r2SCAN+rVV10 gives CsCuWTe4 (I-4, #82) a bulk modulus B of 19 GPa.

r²SCAN gives CuPt-ordered In0.5Ga0.5P a bulk modulus B of 75 GPa.